PET-OMAD-S+D3(BJ) (machine-learned potential) run on ordered K0.5Li0.5BeP in P-3m1 finished: min. optical phonon freq. at Γ (imag. as negative) = 120.9 1/cm
r2SCAN run on Hf2ZrGa3Al6 in Fmmm, at 2 gigapascals finished: lattice constant a = 5.475 Å, cell length b = 8.994 Å, lattice constant c = 16.44 Å, ρ_calc = 6.722 g/cm^3, nearest-neighbor distance averaged over all atoms = 2.735 Å, shortest center-to-vertex distance in the Al coordination polyhedron = 2.734 Å
r2SCAN run on Pt5GaP in P4/mmm, -4.5% strain applied along the [110] axis finished: lattice constant a = 3.843 Å, lattice constant c = 7.011 Å, ρ_calc = 17.28 g/cm^3, nearest-neighbor distance averaged over all atoms = 2.480 Å, shortest center-to-vertex distance in the Pt coordination polyhedron = 2.415 Å, longest center-to-vertex distance in the Pt coordination polyhedron = 2.805 Å [lab value: unstrained Pt5GaP (tetragonal, P4/mmm): a = 3.897, c = 6.651 Å]
r2SCAN run on NaRhSSe in R3m finished: electron effective mass = 0.34 mₑ
TM run on Sr5CaAs4P2 in Amm2 finished: energy relative to the composition-weighted average of Ca3As2P and Sr3As2P in their P-62m forms = 5.730 meV/atom
r2SCAN run on NaBa2AgBr6 in R3, at 1 gigapascals finished: lattice constant a = 7.789 Å, lattice constant c = 18.68 Å, ρ_calc = 4.493 g/cm^3, nearest-neighbor distance averaged over all atoms = 2.888 Å, shortest center-to-vertex distance in the Ag coordination polyhedron = 2.801 Å, longest center-to-vertex distance in the Ag coordination polyhedron = 2.898 Å
PBEsol run on ZnN in F-43m (remark: without LO-TO splitting) finished: highest Γ-point phonon frequency = 425 1/cm
HSE06 run on MgVO2 in C2/m, +2% strain applied along the [100] axis finished: lattice constant a = 5.201 Å, cell length b = 3.015 Å, lattice constant c = 5.253 Å, ρ_calc = 4.588 g/cm^3, nearest-neighbor distance averaged over all atoms = 2.113 Å, shortest center-to-vertex distance in the Mg coordination polyhedron = 2.097 Å